r2SCAN meta-GGA gives a near-interface N dangling bond with two Si back bonds for Si₃N₄ on polar-oriented GaN (N-face (000-1) GaN/a-Si₃N₄ interface 2, 1.8 Å into the Si₃N₄) (remark: one site in one model; shallow levels aren't counted) a stable charge state at the VBM of GaN of 0.00 e and a stable charge state at the CBM of GaN of -1 e.
HSE06 hybrid DFT predicts that V_O near the SiO₂/GaN interface on the polar faces of GaN (Ga-face (0001) GaN/a-SiO₂ interface 1, 1.2 Å into the SiO₂) (remark: one site in one model; shallow levels aren't counted) has a stable charge state at the VBM of GaN of 2 e and a stable charge state at the CBM of GaN of 0.00 e.
TASK predicts that a near-interface O_i at the GaN(0001)/Al₂O₃ interface (GaN(000-1) N-face/amorphous Al₂O₃, interface 2, 2.9 Å into the Al₂O₃, bonds to 2 Al + 1 O (q = 0), to 4 Al (q = -2)) (remark: one site in one model; shallow levels aren't counted; its depth differs with its charge) has a stable charge state at the VBM of GaN of 0.00 e and a stable charge state at the CBM of GaN of -2 e.
TASK gives a near-interface O_i at the GaN(0001)/Al₂SiO₅ interface (1.3 Å into the GaN from interface 2, the N face, (000-1), of GaN against Al2SiO5, bonded to 4 Ga at charge +2, bonded to 3 Ga at charge -2) (remark: one site in one model; shallow levels aren't counted; includes a wider rearrangement of the stack; the defect moves or rebonds away from this site; its depth differs with its charge) a stable charge state at the VBM of GaN of 2 e and a stable charge state at the CBM of GaN of -2 e.